Calculated properties

Crystal; Space group; System; Method; Remark; Transverse orbital magnetoresistance Δρ/ρ (averaged over three axes, with field times mean free path at 100 T nm) [%]; Transverse orbital magnetoresistance Δρ/ρ (averaged over three axes, with field times mean free path at 1000 T nm) [%]; Longitudinal orbital magnetoresistance Δρ/ρ (averaged over three axes, with field times mean free path at 100 T nm) [%]; Longitudinal orbital magnetoresistance Δρ/ρ (averaged over three axes, with field times mean free path at 1000 T nm) [%]
Nb2Te3; C2/m; relaxed using the r2SCAN functional, b the shortest axis and a the longest; PBEsol + Boltzmann transport with a constant mean free path; "not checked against measurements; without dispersion, so weakly bound layers or chains may lie too far apart"; 3.8; 89; 2.4; 39